Computed values

At the GAM level, the (11-20) surface of MoNi2 intermetallic [P6/mmm] (10.1 Å slab) shows an E_vac − E_F of 4.64 eV.